First-principles data

compound  case  method  remark  result
bare cubic TaN(100), distorted  reaction BuPO3H2 → O2P(OH)Bu* + H* (by O-H scission, with the H going to the surface's N; BuPO3H2 = butylphosphonic acid), 1.54 nm² supercell, gas pressure 10 Pa  transition-state theory on r2SCAN+rVV10  this method missed its lab check on sticking probabilities; a structure isn't fully relaxed; an upper limit; no saddle was found; the ideal slab's distortion is peculiar to this cell  log10 of the reaction probability per impingement at T = 250 °C 0.0
amorphous HfO₂ with no terminating surface groups  reaction MoCl5 → MoCl4* + Cl*, 1.19 nm² supercell, gas pressure 10 Pa  transition-state theory on rev-vdW-DF2//r2SCAN+rVV10  this method missed its lab check on sticking probabilities; an upper limit; no saddle was found; one patch of a glass that a learned potential made  log10 of the reaction probability per impingement at T = 250 °C 0.0
gas-phase oxidative addition Ru(dmbd)(CO)2 + CH3OH → RuH(CH3O)(dmbd)(CO)2  dmbd: 2,3-dimethylbutadiene  transition-state theory with Eckart tunneling on ωB97M-V//ωB97X-D3(BJ)  this method missed its lab check on rates; part of the path wasn't followed, so the barrier may be higher; may be far slower at low pressure  log10 P_rxn (per collision, T = 100 °C, high-pressure limit) -16.8; log10 P_rxn (per collision, T = 200 °C, high-pressure limit) -14.6; log10 P_rxn (per collision, T = 300 °C, high-pressure limit) -13.0; log10 P_rxn (per collision, T = 400 °C, high-pressure limit) -11.9
gas-phase reaction CoCp(CO)2 + Si(OH)(NH2)3 → Co(OSi(NH2)3)(CO)2 + CpH  second reactant: a molecular model of a silanol on nitride; surface modeled: silicon nitride  transition-state theory with Eckart tunneling on ωB97M-V//ωB97X-D3(BJ)  not checked against measurements; another of the model's groups binds in the highest saddle, which may lie too low; needs a change of spin, so may be far slower  log_10(reactive collisions/total collisions) at 100 °C for the triplet path in the high-P limit -15.8; log_10(reactive collisions/total collisions) at 200 °C for the triplet path in the high-P limit -13.7; log_10(reactive collisions/total collisions) at 300 °C for the triplet path in the high-P limit -12.3; log_10(reactive collisions/total collisions) at 400 °C for the triplet path in the high-P limit -11.3
exchange reaction CuCl(g) + SiH(CH₃)₃(g) → CuH(g) + SiCl(CH₃)₃(g)  -  transition-state theory with Eckart tunneling on ωB97M-V//ωB97X-D3(BJ)  not checked against measurements; overstated, as the saddle lies below the reactants; the pair may be trapped as a complex  log10 P_rxn (per collision, T = 100 °C, high-pressure limit) -4.3; log10 P_rxn (per collision, T = 200 °C, high-pressure limit) -4.3; log10 P_rxn (per collision, T = 300 °C, high-pressure limit) -4.3; log10 P_rxn (per collision, T = 400 °C, high-pressure limit) -4.2
amorphous SiO₂ with 4.1 OH per 100 Å² of surface  reaction [C4H9O3P]H* + Hf(NMe2)4 → [C4H9O3P]Hf(NMe2)3* + HNMe2 (Hf(NMe2)4 = tetrakis(dimethylamido)hafnium) at a full inhibitor layer of butylphosphonic acid (bound by BuPO3H2 + OH* → PC4H10O3* + H2O; 3.4 per nm²), less one molecule per cell,, 1.45 nm² supercell, gas pressure 10 Pa  transition-state theory on r2SCAN+rVV10  not checked against measurements; an upper limit; one patch of a glass that a learned potential made; the slab has a lower form; with estimated vibrations  log10 of the reaction probability per impingement at T = 250 °C 0.0
the gas-phase oxidative addition RhCl(CO)2 + CH3CH2I → Rh(C2H5)ClI(CO)2  -  transition-state theory with Eckart tunneling on ωB97M-V//ωB97X-D3(BJ)  this method missed its lab check on rates; may be far slower at low pressure; backside and radical paths weren't searched  log10 P_rxn (per collision, T = 100 °C, high-pressure limit) -8.1; log10 P_rxn (per collision, T = 200 °C, high-pressure limit) -7.6; log10 P_rxn (per collision, T = 300 °C, high-pressure limit) -7.3; log10 P_rxn (per collision, T = 400 °C, high-pressure limit) -7.1
gas-phase reaction MoO2Br2 + SiH3OH → MoO(OSiH3)(OH)Br2  second reactant: a molecular model of a lone silanol, in its smallest model; surface modeled: silica  transition-state theory with Eckart tunneling on ωB97M-V//ωB97X-D3(BJ)  not checked against measurements  log10 P_rxn (per collision, T = 100 °C, high-pressure limit) -14.7; log10 P_rxn (per collision, T = 200 °C, high-pressure limit) -13.0; log10 P_rxn (per collision, T = 300 °C, high-pressure limit) -11.8; log10 P_rxn (per collision, T = 400 °C, high-pressure limit) -10.9
clean Ru(0001)  reaction [C2H5S]* + HfCl4 → Cl* + [C2H5S]HfCl3 at a full inhibitor layer of diethyl disulfide (bound by Et2S2 → 2 C2H5S*; 2.5 per nm²), 1.57 nm² supercell, gas pressure 10 Pa  transition-state theory on optB88-vdW//r2SCAN+rVV10  not checked against measurements; no saddle was found; the products lie above the transition state; with estimated vibrations  log10 of the reaction probability per impingement at T = 250 °C -9.0
the gas-phase abstraction AlCl3 + H → AlCl2 + HCl  -  transition-state theory with Eckart tunneling on ωB97M-V//ωB97X-D3(BJ)  -  log10 P_rxn (per collision, T = 100 °C, high-pressure limit) -11.0; log10 P_rxn (per collision, T = 200 °C, high-pressure limit) -9.1; log10 P_rxn (per collision, T = 300 °C, high-pressure limit) -7.8; log10 P_rxn (per collision, T = 400 °C, high-pressure limit) -6.9
bare W(110)  reaction Mo(PhEt)2 → C16H19Mo* + H* (by C-H scission; Mo(PhEt)2 = bis(ethylbenzene)molybdenum) at a full inhibitor layer of 3-hexyne (bound by hexyne → C6H9* + ½ H2; 3.4 per nm²), 1.48 nm² cell, gas at 10 Pa  transition-state theory on r2SCAN+rVV10  not checked against measurements; a structure isn't fully relaxed; with estimated vibrations  log10 of the reaction probability per impingement at T = 250 °C -15.6
TiN(100) (clean surface)  reaction MoCl5 → MoCl4* + Cl* at a full inhibitor layer of butyltrihydroxysilane (bound by Si(nBu)(OH)3 → SiC4H11O3* + ½ H2; 5.6 per nm²), 1.78 nm² supercell, gas pressure 10 Pa  transition-state theory on r2SCAN+rVV10  not checked against measurements; a surface atom is drawn up, over an unknown barrier; from a constrained structure, not a true saddle; with estimated vibrations  log10 of the reaction probability per impingement at T = 400 °C -37.0
amorphous Si₂N₂O (1.7 NH₂/nm², 3.4 OH/nm², 3.4 NH/nm²)  reaction O-H* + HfCl4 → O-HfCl3* + HCl at a full inhibitor layer of (dimethylamino)trimethylsilane (bound by SiMe3(NMe2) + H* → SiC3H9* + C2H7N; 2.5 per nm²), less one molecule per cell,, 1.18 nm² supercell, gas pressure 10 Pa  transition-state theory on ωB97M-V//r2SCAN+rVV10  not checked against measurements; its edge-sharing tetrahedra may be unusually reactive; no saddle was found; one patch of a glass that a learned potential made; the products lie above the transition state; the slab has a lower form; with estimated vibrations  log10 of the reaction probability per impingement at T = 250 °C -0.9
reaction of SiH₃CH₃ with HCl to form SiH₃Cl and CH₄ in the gas phase  -  transition-state theory with Eckart tunneling on ωB97M-V//ωB97X-D3(BJ)  this method missed its lab check on rates  log10 P_rxn (per collision, T = 100 °C, high-pressure limit) -27.4; log10 P_rxn (per collision, T = 200 °C, high-pressure limit) -22.3; log10 P_rxn (per collision, T = 300 °C, high-pressure limit) -19.1; log10 P_rxn (per collision, T = 400 °C, high-pressure limit) -16.7
exchange reaction SiCl(CH₃)₃(g) + AlCl₃(g) → SiCl₂(CH₃)₂(g) + Al(CH₃)Cl₂(g)  -  transition-state theory with Eckart tunneling on ωB97M-V//ωB97X-D3(BJ)  not checked against measurements  log10 P_rxn (per collision, T = 100 °C, high-pressure limit) -23.5; log10 P_rxn (per collision, T = 200 °C, high-pressure limit) -19.8; log10 P_rxn (per collision, T = 300 °C, high-pressure limit) -17.4; log10 P_rxn (per collision, T = 400 °C, high-pressure limit) -15.6
hydroxylated monoclinic ZrO2(-111), with 4.5 bridging OH per nm²  reaction [C4H9S]* + Ru(EtCp)2 → EtCp* + [C4H9S]Ru(EtCp) (Ru(EtCp)2 = bis(ethylcyclopentadienyl)ruthenium) at a full inhibitor layer of butanethiol (bound by BuSH + OH* → C4H9S* + H2O; 3.0 per nm²), 1.33 nm² cell, gas at 10 Pa  transition-state theory on rev-vdW-DF2//r2SCAN+rVV10  not checked against measurements; no saddle was found; the products lie above the transition state; with estimated vibrations  log10 of the reaction probability per impingement at T = 250 °C -29.0